| formula | case | functional | remark | E_ads before reaction (negative = bound) [eV] |
|---|---|---|---|---|
| Cl-passivated Si(001)-(2×1) | reaction SiH4(g) + Cl* → SiH3* + HCl(g) (exchange with a surface group; the two bonds swap partners) at a surface Ge atom next to Si, 2.36 nm² supercell | rev-vdW-DF2//r²SCAN+rVV10 | not checked against measurements | -0.13 |